Within HSE06, Ti2InC (space group P63/mmc) (remark: not checked against measurements) is found to have a total Fermi surface area, summed over both spins of 15.3 Å⁻², a ⟨v_F⟩ of 6.64 ×10⁵ m/s and a density of states at the Fermi level of 0.221 states/(eV atom).

L12 ScGa3 (space group Pm-3m) was studied in PBEsol (remark: not checked against measurements), where its total Fermi surface area, summed over both spins equals 33.7 Å⁻², its ⟨v_F⟩ equals 9.00 ×10⁵ m/s and its density of states at the Fermi level equals 0.451 states/(eV atom).

B19 AuCd (space group Pmma) was studied in TASK (remark: not checked against measurements), where its total Fermi surface area, summed over both spins equals 32.9 Å⁻², its ⟨v_F⟩ equals 16.1 ×10⁵ m/s and its density of states at the Fermi level equals 0.243 states/(eV atom).

Within TASK, hexagonal TaB₂ (remark: not checked against measurements) is found to have a total Fermi surface area, summed over both spins of 53.1 Å⁻², a ⟨v_F⟩ of 10.7 ×10⁵ m/s and a density of states at the Fermi level of 0.299 states/(eV atom).

α-Ti₃AlC₂ was studied in HSE06 (remark: not checked against measurements), where its total Fermi surface area, summed over both spins equals 15.2 Å⁻², its ⟨v_F⟩ equals 5.43 ×10⁵ m/s and its density of states at the Fermi level equals 0.241 states/(eV atom).

Within PBEsol, D022 VNi₃ (space group I4/mmm) (remark: not checked against measurements) is found to have a total Fermi surface area, summed over both spins of 26.2 Å⁻², a ⟨v_F⟩ of 3.56 ×10⁵ m/s and a density of states at the Fermi level of 0.580 states/(eV atom).

Within LAK, ZrCo₂Si₂ (space group I4/mmm) (remark: not checked against measurements) is found to have a total Fermi surface area, summed over both spins of 22.9 Å⁻², a ⟨v_F⟩ of 5.23 ×10⁵ m/s and a density of states at the Fermi level of 0.390 states/(eV atom).

Within r2SCAN, Pd₅AgP (space group P4/mmm) (remark: not checked against measurements) is found to have a total Fermi surface area, summed over both spins of 23.5 Å⁻², a ⟨v_F⟩ of 6.59 ×10⁵ m/s and a density of states at the Fermi level of 0.374 states/(eV atom).

B2 IrAl (space group Pm-3m) was studied in TASK (remark: not checked against measurements), where its total Fermi surface area, summed over both spins equals 12.6 Å⁻², its ⟨v_F⟩ equals 10.1 ×10⁵ m/s and its density of states at the Fermi level equals 0.165 states/(eV atom).

Sm-type Li was studied in PBEsol (remark: not checked against measurements), where its total Fermi surface area, summed over both spins equals 31.8 Å⁻², its ⟨v_F⟩ equals 8.33 ×10⁵ m/s and its density of states at the Fermi level equals 0.513 states/(eV atom).

Mo (space group Im-3m) was studied in r²SCAN (VASP) (remark: not checked against measurements), where its total Fermi surface area, summed over both spins equals 48.4 Å⁻², its ⟨v_F⟩ equals 9.55 ×10⁵ m/s and its density of states at the Fermi level equals 0.540 states/(eV atom).

Ta3AlC2 (space group P63/mmc) was studied in TASK (remark: not checked against measurements), where its total Fermi surface area, summed over both spins equals 3.77 Å⁻², its ⟨v_F⟩ equals 5.17 ×10⁵ m/s and its density of states at the Fermi level equals 0.0614 states/(eV atom).

ZrNi₂Si₂ (space group I4/mmm) was studied in LAK (remark: not checked against measurements), where its total Fermi surface area, summed over both spins equals 31.3 Å⁻², its ⟨v_F⟩ equals 5.54 ×10⁵ m/s and its density of states at the Fermi level equals 0.519 states/(eV atom).

Within PBEsol, CuAu I (remark: not checked against measurements; the lattice has imaginary phonons at 295 K in one or more functionals) is found to have a total Fermi surface area, summed over both spins of 37.1 Å⁻², a ⟨v_F⟩ of 11.3 ×10⁵ m/s and a density of states at the Fermi level of 0.301 states/(eV atom).

Within r2SCAN, α-Rh₂As (remark: not checked against measurements) is found to have a total Fermi surface area, summed over both spins of 29.6 Å⁻², a ⟨v_F⟩ of 8.40 ×10⁵ m/s and a density of states at the Fermi level of 0.342 states/(eV atom).

half-Heusler MgAuSn (space group F-43m) was studied in r2SCAN (remark: not checked against measurements), where its total Fermi surface area, summed over both spins equals 25.5 Å⁻², its ⟨v_F⟩ equals 11.3 ×10⁵ m/s and its density of states at the Fermi level equals 0.330 states/(eV atom).

Within PBEsol, beta-MoB (remark: not checked against measurements) is found to have a total Fermi surface area, summed over both spins of 43.1 Å⁻², a ⟨v_F⟩ of 6.77 ×10⁵ m/s and a density of states at the Fermi level of 0.447 states/(eV atom).

Hf₂PbC MAX phase was studied in RPBE (remark: not checked against measurements), where its total Fermi surface area, summed over both spins equals 22.5 Å⁻², its ⟨v_F⟩ equals 7.11 ×10⁵ m/s and its density of states at the Fermi level equals 0.407 states/(eV atom).

Within PBEsol, ScGe (space group Cmcm) (remark: not checked against measurements) is found to have a total Fermi surface area, summed over both spins of 19.8 Å⁻², a ⟨v_F⟩ of 4.81 ×10⁵ m/s and a density of states at the Fermi level of 0.498 states/(eV atom).

Within RPBE, Ni2TaAl (space group Fm-3m) (remark: not checked against measurements; the lattice has imaginary phonons at 295 K in one or more functionals) is found to have a total Fermi surface area, summed over both spins of 24.8 Å⁻², a ⟨v_F⟩ of 3.99 ×10⁵ m/s and a density of states at the Fermi level of 0.559 states/(eV atom).

Within HSE06, ScNi (space group Pm-3m) (remark: not checked against measurements; this method has a lower state, which isn't used) is found to have a total Fermi surface area, summed over both spins of 42.5 Å⁻², a ⟨v_F⟩ of 7.95 ×10⁵ m/s and a density of states at the Fermi level of 0.524 states/(eV atom).

Within TASK, Mg₂Cu (space group Fddd) (with a the shortest axis and c the longest) (remark: not checked against measurements) is found to have a total Fermi surface area, summed over both spins of 18.9 Å⁻², a ⟨v_F⟩ of 9.67 ×10⁵ m/s and a density of states at the Fermi level of 0.237 states/(eV atom).

Li₂Pd (space group P6/mmm) was studied in RPBE (remark: not checked against measurements; the lattice has imaginary phonons at 295 K in one or more functionals), where its total Fermi surface area, summed over both spins equals 23.0 Å⁻², its ⟨v_F⟩ equals 8.86 ×10⁵ m/s and its density of states at the Fermi level equals 0.249 states/(eV atom).

Within RPBE, Ta₂Si (space group I4/mcm) (remark: not checked against measurements) is found to have a total Fermi surface area, summed over both spins of 18.0 Å⁻², a ⟨v_F⟩ of 4.12 ×10⁵ m/s and a density of states at the Fermi level of 0.524 states/(eV atom).